First-principles data

beta-GeSe2 [P2_1/c], (011) slab, 2 Se termination above Se, Se, Ge and 2 Ge | r²SCAN+rVV10 | E_surf 0.31 J/m²
Pd2 Sb4 Sr3 [C2/m], (001) slab, Sb termination above Sr | r²SCAN+rVV10 | E_surf 0.76 J/m²
Al2 Ca1 O4 [P2_1/m], (001) slab, Ca termination above 2 O | r2SCAN | E_surf 1.29 J/m²
Ge5 N2 Sr6 [Pmmn], (001) slab, 2 Sr termination above 2 Ge | r2SCAN | E_surf 0.77 J/m²
Bi3 S2 Se2 [C2/m], (110) slab, Se termination above Bi | r²SCAN+rVV10 | E_surf 0.15 J/m²
Ba1 S2 Zn1 [Pnma], (101) slab, Ba termination above Zn | r²SCAN+rVV10 | E_surf 0.62 J/m²
C14H20CuN4O12Zn [P-1], (10-2) slab, a half layer of H4O2 termination above HO | r²SCAN+rVV10 | E_surf 0.22 J/m²
Nb2Se [C2/m], (001) surface, ending in Nb over Se | r2SCAN | E_surf 0.68 J/m²
Br5 Cs2 Tl1 [Pnma], (100) slab, Cs termination above 3 Br | r²SCAN+rVV10 | E_surf 0.19 J/m²
B1 Ca2 H1 N2 [Pnma], (001) slab, Ca termination above N | r2SCAN | E_surf 0.86 J/m²
Bi3 O6 Sc1 [R-3], (10-10) slab, Bi termination above Bi, O (out of 3 O), O, 2 O (out of 3 O) and BiO | r2SCAN | E_surf 0.37 J/m²
Co1 Pd7 [I4/mmm], (114) slab, Co1 Pd7 termination above Co1 Pd7 | r2SCAN | E_surf 1.56 J/m²
Cu4 Gd4 Rb2 S9 [C2/m], (001) slab, Cu termination above S | r2SCAN | E_surf 0.52 J/m²
Al8 Ge1 [I4/mmm], (301) slab, Al8 Ge1 termination above Al8 Ge1 | r2SCAN | E_surf 0.84 J/m²
Mn1 S5 Sr2 Zr1 [Cmc2_1], (130) slab, 2 S termination above S | r2SCAN | E_surf 0.64 J/m²
Ni2 Sb1 Zr1 [P6_3/mmc], (10-10) slab, a half layer of Sb termination above Ni2Zr | r2SCAN | E_surf 1.75 J/m²
CrB-type ZrNi, (001) slab, ZrNi termination above ZrNi | r2SCAN | E_surf 2.07 J/m²
Ba3 O6 Y2 [I4/mmm], (001) slab, O termination above Ba | r2SCAN | E_surf 0.73 J/m²
Pd1 Sn4 [Ccce], (110) slab, Sn termination above Sn and Pd | r2SCAN | E_surf 0.56 J/m²
Ca1 Nb2 O21 P6 [C2/m], (11-1) slab, a half layer of O termination above Ca | r2SCAN | E_surf 0.85 J/m²
NiAs-type CrTe, (10-12) slab, Te termination above 2 Cr | r2SCAN | E_surf 0.45 J/m²
As1 P1 Pt1 [P2_13], (100) slab, AsP termination above Pt | r2SCAN | E_surf 1.41 J/m²
Al1 Au1 La1 [Pnma], (100) slab, La termination above Al | r2SCAN | E_surf 1.13 J/m²
Mg3Au2Sn [P4/mmm], (100) surface, ending in half a plane of Au2Sn over 3 Mg | r2SCAN | E_surf 0.92 J/m²